Ca2 Np1 Rb3 S6 in C2/m was studied in r2SCAN+rVV10, where its ΔH_f equals -1.86 eV per atom.